Zn$_3$RuO$_5$ in Pnma by DFT (r2SCAN) -> volume per atom 11.6 A^3/atom